Calculated properties

crystal & case & theory & remark & E$_a$ from the adsorbed reactant [eV] \\
\hline
the reaction Rh(cod)(Cp)* → Rh(Cp)* + cod* on Rh(211) precovered with 7.3 CO per nm² & 1.78 nm² cell, cod: 1,5-cyclooctadiene & optB88-vdW//rev-vdW-DF2 & the same calculation in rev-vdW-DF2 missed its lab check on clean surfaces' barriers; an adsorbate's ring lies on the surface, and has nearly left its metal; the barrier may be far too high, as the path may not begin at the reactant's lowest pose; DFT didn't follow the whole path & 1.15 \\